compound	space group	method	net moment [μB per atom]
Ba3 La1 Te5	P6_3/mcm, no. 193	DFT (PBE)	0.00
K2 Na1 O4 V1	P2_1/m, no. 11	r2SCAN meta-GGA	0.00
SbSCl9	R-3m	r2SCAN+D4	0.00
N5 Na3 Sn2 Zr2	P3m1, no. 156	r2SCAN meta-GGA	0.00